Nb3MoRu2 (space group No. 123), -1% biaxial strain in the (001) plane | DFT-HSE06 | density of electronic states g(E) within roughly 0.2 eV on either side of the Fermi level 0.399 states/eV per atom